Simulation summary

Within r2SCAN+U, the lithium chromium fluoride LiCrF4 (C2) is found to have a net magnetization of 0.00 μ_B/atom.
Within r2SCAN+rVV10, K3WO3F3 (I4mm) is found to have a net magnetization of 0.00 μ_B/atom.